{"formula": "Mo2B3", "sg": "No. 44", "xc": "r²SCAN", "density of electronic states g(E) within roughly 0.2 eV on either side of the Fermi level [states/eV per atom]": 0.318, "polarization-averaged intraband plasma energy [eV]": 5.088, "mean ρ0 × λ over crystal directions [10⁻¹⁶ Ω m²]": 11.01}